At the rVV10 level, C₂F₂O₄Xe [C2/m, #12] (at 1.5 GPa) shows a longest center-to-vertex distance in the O coordination polyhedron of 1.172 angstrom and a volume change of -9.041 %.